According to r2SCAN, La2MnN3 (No. 71) has a net magnetization of 0.00 μB/atom.

At the r²SCAN+D3 level, ZrI2 (P-3m1) shows a net magnetization of 0.00 μB/atom.